We ran PBEsol+DMFT on MnFe2Si in Fm-3m (biaxially strained by -1% in the (001) plane) and found that its largest paramagnetic-state d-shell local moment at long times is 2.642 Bohr magnetons and its instantaneous d-shell moment (maximum over sites) is 2.994 Bohr magnetons.

When Sc2CoNiZn2 in C2/m is calculated with r²SCAN, the R at 589 nm is 57.20 %, the index of refraction n for 589 nm light is 2.918, the 589 nm extinction coefficient is 3.453, the index of refraction n for 193 nm light is 1.401 and the 193 nm extinction coefficient is 1.748.

We ran LDA on Zn3Sn2Se2Te3 in C2/m and found that its formation enthalpy is -0.24 eV per atom.

We ran GGA-PBEsol on CdZn5Se2Te4 in P3m1 and found that its me* is 0.08 m_0.

When BaSrCuO2F2 in Cmcm is calculated with GGA-PBEsol, the atomic volume is 15.3 Å3/atom.

We ran WC on Cs2Sr2PAs in P4mm (-2.25% biaxial strain in the (001) plane) and found that its theoretical min. direct gap is 1.163 eV.

When Na2LiFeH6 in P-3m1 (spins 120° spiral) is calculated with vdW-DF-cx, the maximum local spin moment is 1.087 Bohr magnetons and the total energy with respect to the ferromagnetically initialised state is 2.494 meV per Fe atom.

We ran GGA-PBEsol on Pb4Zn2Se5Te in P-3m1 (remark: without LO-TO splitting) and found that its top zone-centre optical mode is 158 cm-1.